Formula, System, Method, Remark, Result
Ru(0001) with a quarter monolayer of atomic oxygen adsorbed at hcp hollows in a (2×2) arrangement, "surface Ru atom (bonded to H, O and 9 Ru; 1.1 Å below the adsorbate-free surface's top heavy atom; one of 2 alike) beside reacted PH3 (split into PH2 (on Ru) and H (on Ru)), adsorbed at a surface density of 0.99 × 10¹⁴ per cm²", r2SCAN ΔSCF on r2SCAN+rVV10 geometries, "its lab check passed, but had no case like this; other products may be lower", "core-level Ru 3d5/2 binding energy (from the Fermi level, calibrated to one measured line) 280.06 eV; core-level Ru 3d5/2 binding-energy shift (relative to the substrate's own line) 0.06 eV; initial-state part of the Ru 3d5/2 shift (relative to the substrate's own line) 0.12 eV; final-state (screening) part of the Ru 3d5/2 shift (relative to the substrate's own line) -0.06 eV"
pristine RuAl (110) facet, "surface Ru atom (bonded to 6 Al and 4 Ru, and to W and Cl of the adsorbate; 0.2 Å above the adsorbate-free surface's top heavy atom; one of 2 alike) beside reacted WCl6 (split into Cl4W (on Al and Ru) and 2 × Cl (on Al and Ru)), adsorbed at a surface density of 1.00 × 10¹⁴ per cm²", PBEsol ΔSCF on r2SCAN+rVV10 geometries, "its lab check passed, but had no case like this; its calibration, in a metal, may not carry over; other products may be lower", "core-level Ru 3d5/2 binding energy (from the Fermi level, calibrated to one measured line) 279.45 eV"